Simulation summary

crystal, system, method, remark, net Rh growth per cycle (100 °C) [atoms/nm²]
"thermal ALD of Rh on Rh(211) from Rh(acac)(cod), then O2, then H2", "doses: 10 Pa for 2 s then 100 Pa for 10 s then 100 Pa for 10 s, with 5 s purges, acac: acetylacetonate, cod: 1,5-cyclooctadiene", a mean-field microkinetic model on optB88-vdW//rev-vdW-DF2 (worse than guessing on published processes), "this model missed its lab check; every site acts as a step edge in the model; the precursor already loosens a ligand as it lands; the model has no sink for the precursor's carbon, so any that stays limits growth; saturation is unsure, as dense layers rebuild the surface; no growth of Rh; that may be false, as this functional puts deposition too far uphill", 0.00